Simulation summary

Within r²SCAN, the point defect Mn_Fe in Pt5Fe in P-62m (1 in 6) is found to have an energy of substitution of -0.68 eV.
Zn substituting for Ni (site 1 of 2) in Pt5Ni3 in P4/mmm (16.7% Zn) was studied in r²SCAN, where its electronic DOS in a window of about ±0.4 eV centered on the Fermi energy equals 0.871 states/eV per atom, its spin polarization around the Fermi energy equals -43.94 % and its max. atomic spin moment m_s equals 0.957 μ_B.
SrTeSe in Cc was studied in r2SCAN+D3(BJ) (remark: doubtful: it includes the strain energy of another functional's geometry), where its ΔH_mix relative to SrSe2 (C2/c) and SrTe2 (C2/c) equals 20.27 meV atom⁻¹.
Within r²SCAN, a (100) slab of BiSr3S4 in I4/mmm (9.0 Å film) is found to have a theoretical band gap E_g of 0.00 eV.
A (100) slab of Al4CoRu3 in I4/mmm (6.2 Å film) was studied in SevenNet-l3i5 (machine-learned potential), where its surface energy σ equals 2.23 J/m2.
Within GGA-PBEsol, the point defect Au_Ni in NiMg2O4 in Imma (1 in 8) is found to have an energy of substitution of 2.15 eV.
Within PET-OMat-S (machine-learned potential), Ag2Mg4CaSr in Pmm2 is found to have a V/N of 26.4 Å³/atom.
Within r²SCAN, Al3W6Nb2Ta in Immm is found to have a V/N of 16.0 Å³/atom.